Computed values

Task: estimate the HSE06 with independent particles result for Al₂Te₃ [R3̄c, No. 167] (wavelength: 1000).
Answer: ε_∞ (HSE06-IPA) 11.74

Task: estimate the HSE06 with independent particles result for ilmenite-type VCuO₃ [R3̄, No. 148] (wavelength: 589).
Answer: ε_∞ (HSE06-IPA) 11.02

Task: estimate the HSE06 with independent particles result for Bi₂S₃ [R3̄m, No. 166] (wavelength: 589).
Answer: ε_∞ (HSE06-IPA) 12.22
As measured, Bi2S3 (orthorhombic, Pnma) has an electronic permittivity of 10.9.